Al2Ga2PAs2Sb [Cm]
functional: PBEsol
K_0: 68 GPa

Hf2TaNbC4 [P4/mmm]
functional: PET-MAD-S 1.6 (machine-learned potential)
K_0: 244 GPa

VMnAlC [P-6m2]
functional: PET-OMat-S (machine-learned potential)
K_0: 156 GPa

TiTaSiGe [Pmm2]
functional: PET-OMAD-S (machine-learned potential)
K_0: 157 GPa

TiMo2WFe8 [P3m1]
functional: PET-OMat-S (machine-learned potential)
K_0: 167 GPa

In5GaAs4N2 [P1]
functional: MACE-MPA-0 (machine-learned potential)
K_0: 68 GPa

AgPd3 [Pm-3m]
functional: PBE
K_0: 146 GPa

Cd2Zn3S3Te2 [R3m]
functional: SevenNet-l3i5 (machine-learned potential)
K_0: 49 GPa